C<sub>2</sub>H<sub>2</sub>N<sub>2</sub>O (Pnma, no. 62), P = 3 GPa by rVV10 -> computed energy gap 3.47 eV
gamma-manganese sulfide (P6<sub>3</sub>mc, no. 186), P = 4.5 GPa by WC (remark: not the ground state) -> computed energy gap 0.00 eV